Formula	Method	Remark	Result
substitutional defect Al_S in an unsupported 2H-MoS₂ sheet one monolayer thick	r²SCAN+rVV10	not checked against measurements	formation energy when neutral (from fcc Al and α-S) 3.74 eV
tin adatom on a single layer of GaS in vacuum, with no substrate	r²SCAN+rVV10	not checked against measurements	formation energy of the neutral defect relative to α-Sn 2.64 eV
Rh_Pt in free-standing monolayer 1T-PtSe₂	rev-vdW-DF2	not checked against measurements	formation energy when neutral (from fcc Rh and fcc Pt) 0.60 eV
vacancy of N in free-standing monolayer ZrNCl (β)	HSE06 hybrid DFT	depends on the cell's size; not checked against measurements	formation energy for charge state q = 0, with N₂ gas as the source 3.24 eV
adatom of H on free-standing monolayer WS2 (2H) under 4% biaxial tension	HSE06 hybrid DFT	depends on the cell's size; the same atoms are lower as another defect; not checked against measurements	formation energy for charge state q = 0, with H₂ gas as the source 1.65 eV
fluorine adatom on a single layer of GaTe in vacuum, with no substrate	r²SCAN+rVV10	the same atoms are lower as another defect; not checked against measurements	formation energy for charge state q = 0, with F₂ gas as the source -1.59 eV
N on Se's site beside a vacancy of Se in the same plane in free-standing monolayer 2H-MoSe2	HSE06 hybrid DFT	not checked against measurements	uncharged-defect formation energy (μ from N₂ gas and solid Se) 4.65 eV
substitutional defect P_Se in an unsupported InSe sheet one monolayer thick	HSE06 hybrid DFT	not checked against measurements	formation energy when neutral (from black P and solid Se) 2.05 eV
vacancy of Mo in free-standing monolayer MoSSe (Janus 2H)	HSE06 hybrid DFT	not checked against measurements	neutral defect formation energy referenced to bcc Mo 7.09 eV
substitutional defect Ag_Se in an unsupported 2H-WSe₂ sheet one monolayer thick	r²SCAN+rVV10	a lower bound, as the guest's own compounds aren't counted; not checked against measurements	neutral defect formation energy (W-rich, Ag from fcc Ag) 2.80 eV; neutral defect formation energy (Se-rich, Ag from fcc Ag) 3.61 eV
O-on-N defect at an inner N position in a single layer of WSi₂N₄ in vacuum	r²SCAN+rVV10	not checked against measurements	formation energy when neutral (from O2 gas and N2 gas) -0.14 eV
substitutional defect Y_Mo in an unsupported 2H-MoTe₂ sheet one monolayer thick	HSE06 hybrid DFT	not checked against measurements	E_form (neutral, hcp Y and bcc Mo references) -0.57 eV
Zn_Sn in a puckered SnS single layer without substrate	HSE06 hybrid DFT	not checked against measurements	formation energy when neutral (from hcp Zn and α-Sn) -0.37 eV
substitutional defect N_Se in an unsupported GaSe sheet one monolayer thick	HSE06 hybrid DFT	a lower bound, as the guest's own compounds aren't counted; not checked against measurements	formation energy in charge state 0, Ga-rich conditions, with N in equilibrium with N₂ gas 1.21 eV; formation energy in charge state 0, Se-rich conditions, with N in equilibrium with N₂ gas 2.63 eV
free-standing single layer of 1T-ZrS₂ with one adsorbed potassium atom	r²SCAN+rVV10	depends on the cell's size; not checked against measurements	neutral defect formation energy referenced to bcc K -2.17 eV
S_Se in free-standing monolayer 1T-ZrSe₂	r²SCAN+rVV10	a lower bound, as the guest's own compounds aren't counted; not checked against measurements	E^f[D^0] at the Zr-rich limit, with α-S as the S reservoir -2.60 eV; E^f[D^0] at the Se-rich limit, with α-S as the S reservoir -0.36 eV
free-standing single layer of 1T-SnS₂ with one adsorbed potassium atom	r²SCAN+rVV10	depends on the cell's size; not checked against measurements	neutral defect formation energy referenced to bcc K -1.99 eV
F_ad on free-standing ML β-As	rev-vdW-DF2	not checked against measurements	formation energy for charge state q = 0, with F₂ gas as the source -1.81 eV
free-standing single layer of 1T-PtS₂ with one adsorbed hydrogen atom	r²SCAN+rVV10	not checked against measurements	formation energy for charge state q = 0, with H₂ gas as the source 0.78 eV
isolated O adatom on an unsupported hBN monolayer	r²SCAN+rVV10	not checked against measurements	formation energy for charge state q = 0, with O₂ gas as the source 1.25 eV
free-standing Janus WSSe ML (2H) containing S at one W site	rev-vdW-DF2	not checked against measurements	formation energy when neutral (from α-S and bcc W) 5.16 eV
Cu_Hf in free-standing monolayer 1T-HfS₂	r²SCAN+rVV10	not checked against measurements	formation energy when neutral (from fcc Cu and hcp Hf) 7.06 eV